First-principles data

GdPd (Cmcm) by PBEsol -> longest Gd–neighbour distance in the first coordination sphere 2.999 angstrom